crystal; symmetry; case; theory; remark; result
NbN; Fm-3m; -; PBEsol; doubtful; average DOS within approximately ±0.2 eV of the Fermi level 0.436 states/eV per atom
ScGaO3; P63/mmc; +1% strain applied along the [0001] axis; AM05; -; calculated electronic band gap 2.77 eV
MnPdPt2; P4mm; -; LDA; -; magnetic moment 1.01 μB/atom
Ti3VSi3Ge; Pm; -; PBEsol; -; V/N 14.2 Å^3/atom
ordered Mg0.5Zn0.5O; R-3m; -; LDA+U; -; effective mass of electrons 0.29 m₀
CoAu2Ag; C2/m; +1.6% uniaxial strain along [100]; PBEsol; -; "longest Co–neighbour distance in the first coordination sphere 2.902 Å; average Poisson strain -0.614 %"
C15 CaPd2; -; under 6 GPa; r²SCAN; without LO-TO splitting; highest Γ-point phonon frequency 281 cm-1
LiAsF6; R-3; -; PBEsol; -; static relative permittivity 5.5